First-principles data

Q: What does r2SCAN meta-GGA give for Sr23O22(O2)2 (P4mm)?
A: The bulk modulus B is 82 GPa.

Task: estimate the HSE06+D3 result for wurtzite SiC.
Answer: total magnetic moment per atom 0.00 μB/atom

Q: What does r2SCAN meta-GGA give for Ag8Ga7MoTe4S12 (P1)?
A: The formation energy is -0.47 eV atom⁻¹.

Task: estimate the r2SCAN meta-GGA result for the (302) facet of W8Ta3N18 (Amm2, No. 38).
Answer: γ_surf 2.55 J/m2

Q: What does r2SCAN+rVV10 give for the (112) surface of Mg3In2Sn3As8 (P-42m) (remark: perhaps lowered by a distortion)?
A: The γ_surf is 0.76 J/m2.

Task: estimate the r2SCAN+rVV10 result for AlNa3Te3 (P21/c, No. 14).
Answer: formation energy -0.96 eV atom⁻¹

Task: estimate the r2SCAN meta-GGA result for the (221) facet of AgNb3 (Pm-3n, No. 223).
Answer: γ_surf 2.18 J/m2

Q: What does r2SCAN+rVV10 give for Zn2La5O2 (Ima2, No. 46)?
A: The G is 18 GPa and the E is 48 GPa.